Q: What does RPBE//rev-vdW-DF2 give for the (201) face of rhodium silicide in No. 62 (outer planes as cut: RhSi/Rh/Si/Si at depths of 0.0/0.3/0.6/1.0 Å, axes: 5.6 × 3.1 × 6.4 Å) (remark: not checked against measurements)?
A: The E_vac − E_F is 4.4 eV.